First-principles data

Calculations on GeNCl in Pca2_1, #29 (spin-unpolarized) with r²SCAN+rVV10 yield an E_f of -0.62 eV per atom.

With r²SCAN+rVV10, we obtain for Pb9TiO11 in P4 an E_f of -1.52 eV per atom.

With r²SCAN+rVV10, we obtain for Cu3HgS8 in C2/m, #12 an E_f of -0.15 eV per atom.

Calculations on Ba4CuN3 in C2/m, #12 with r2SCAN yield an E_f of -0.40 eV per atom.

With r2SCAN, we obtain for ScFe3Al2 in C2/m, #12 an E_f of -0.12 eV per atom.

Calculations on Cu5AlO3S in P1 with r²SCAN+rVV10 yield an E_f of -1.09 eV per atom.

Calculations on TiMoMn2Si2 in Pmc2_1, #26 with r2SCAN yield an E_f of -0.53 eV per atom.

With r2SCAN, we obtain for NbMoSn4 in P6_222, #180 (spin-unpolarized) an E_f of 0.01 eV per atom.